Calculated properties

Sr2HfSnO6 (P2_1/c, monoclinic), holes | HSE06 + spin-orbit coupling | Seebeck coefficient S at T = 900 K and doping concentration 1e+18 cm⁻³: 882 μV/K | Seebeck coefficient S at T = 900 K and doping concentration 1e+19 cm⁻³: 684 μV/K | Seebeck coefficient S at T = 900 K and doping concentration 1e+20 cm⁻³: 486 μV/K | Seebeck coefficient S at T = 900 K and doping concentration 1e+21 cm⁻³: 289 μV/K